Calculated properties

* Zr2VRh [P4/mmm]: r2SCAN meta-GGA spectral reflectance R(λ) at 450 nm 47 %, spectral reflectance R(λ) at 550 nm 53 %, spectral reflectance R(λ) at 633 nm 58 %, spectral reflectance R(λ) at 650 nm 59 %
* Y2Te4O11 [C2/c]: r2SCAN meta-GGA 11 component of the elastic stiffness tensor in Voigt notation 161 GPa, 12 component of the elastic stiffness tensor in Voigt notation 34.7 GPa, 13 component of the elastic stiffness tensor in Voigt notation 43.1 GPa, 22 component of the elastic stiffness tensor in Voigt notation 125 GPa, 23 component of the elastic stiffness tensor in Voigt notation 44.1 GPa, 33 component of the elastic stiffness tensor in Voigt notation 78.8 GPa
* Ba2GaTiS5 [Cmc2_1]: r2SCAN+rVV10 shifted to the HSE06 gap refractive index n along [100] at λ = 589 nm 2.55, index of refraction for b-polarized light (589 nm) 2.38, refractive index n in the crystallographic c direction at λ = 589 nm 2.35
* Sc6Mg2CO [Fm-3m]: r2SCAN meta-GGA average Bader charge of Sc 1.08 e, average Bader charge of Mg -1.17 e, average Bader charge of C -2.54 e, average Bader charge of O -1.59 e